Computed values

Crystal	Symmetry	Theory	Remark	ΔHf [eV/atom]
Ca3PBrCl2	P4/mmm	GGA-PBEsol	-	-2.01
Mg2Zn3S4Te	R3m	r²SCAN	-	-1.05
La3Y2GaO9 (lanthanum yttrium gallium oxide)	P3m1	HSE	-	-3.17
MnNiAl2 intermetallic	P4/mmm	HSE	doubtful	-0.44
BaSCl	C2/m	DFT-LDA	-	-2.29
Cd2V3O8	C2/m	GGA-PBEsol	-	-2.04
CoAl2Ge2	C2/m	MACE-MPA-0 (machine-learned potential)	-	-0.17
ZrVGe (zirconium vanadium germanide)	I4/mmm	BEEF-vdW	doubtful: it includes the strain energy of another functional's geometry	-0.64